Computed values

When a neutral native Nb interstitial (Nb(i)) in trigonal Ba3MgTaNbO9 (P3m1) (30-atom cell) is calculated with HSE06, the calculated width of the largest electronic gap close to EF is 2.129 eV, the calculated occupied-unoccupied gap is 1.146 eV, the total spin moment ms of the cell is 3 Bohr magnetons and the maximum site-projected spin moment is 1.353 Bohr magnetons.
We ran HSE06 on SiO2 (P1) and found that its calculated width of the largest electronic gap close to EF is 7.548 eV and its calculated occupied-unoccupied gap is 7.548 eV. In the lab, SiO2 (amorphous, fused silica) shows a band gap of 9.0 eV (298 K).
When Ca replacing Mg (CaMg) in cubic Rb2MgMnF6 (Fm-3m) (1 in 4) is calculated with HSE06, the calculated width of the largest electronic gap close to EF is 5.470 eV, the calculated occupied-unoccupied gap is 5.470 eV, the total spin moment ms of the cell is 20 Bohr magnetons and the maximum site-projected spin moment is 4.500 Bohr magnetons.
We ran HSE06 on Ag replacing Ti (AgTi) in ilmenite-type zinc metatitanate (1 in 8) (remark: doubtful: the run may have ended in a false, metastable or unconverged electronic or spin state) and found that its calculated width of the largest electronic gap close to EF is 2.229 eV, its calculated occupied-unoccupied gap is 0.000 eV and its maximum site-projected spin moment is 0.438 Bohr magnetons. When undoped ZnTiO3 (R-3) is measured, the band gap is 3.1 eV.